First-principles data

| compound | space group | case | method | remark | energy relative to the most stable mid-terrace site [eV] |
|---|---|---|---|---|---|
| Al | #225 | atomic carbon adsorbed on the (111) surface, unreconstructed stepped (332) surface, 13.1 Å wide terraces, close-packed B steps with triangular microfacets, C adsorbed in fcc hollows at the terrace center every 8.5 Å parallel to the step, each bound to 3 terrace Al | DFT (PBEsol) | not checked against measurements; on a coarse k-mesh; may be a saddle | 0.57 |